First-principles data

cesium lithium zirconium fluoride (CsLiZrF6) (space group #149) by HSE06 => calculated smallest direct gap 9.190 eV, hole mass (harmonic mean over directions) 2.227 m_e
C4OS5 (space group Pc), at 2 GPa by LDA => calculated smallest direct gap 1.477 eV